DFT results

At the PBE level, Ru4Mo3 (R-3m) (on the lattice of Ru4Co3) shows an average DOS within approximately ±0.2 eV of the Fermi level of 1.009 states/eV per atom.